Simulation summary

formula, symmetry, system, method, lowest zone-center optical phonon frequency (negative if imaginary) [cm⁻¹]
Sc2PtAl4Sn2, I4/mmm, -, SevenNet-0 (machine-learned potential), 35.78
2H-silver gallium oxide, -, -, r²SCAN, 53.34
La4SbP2Te, P2/m, -, PET-OMAD-S (machine-learned potential), 53.70
C24H20O4, P2_1/c, at 2 GPa, rVV10, 35.06
Mn5FeCo4, P4/mmm, -, SevenNet-l3i5 (machine-learned potential), 95.61
Mg8TiSi3O16, Pm, -, rigid-ion Morse (force field), 58.49
InHfZr2N4, P2/m, -, SevenNet-l3i5 (machine-learned potential), 88.56
NaYZn2Ga2, P-3m1, -, SevenNet-l3i5 (machine-learned potential), 84.89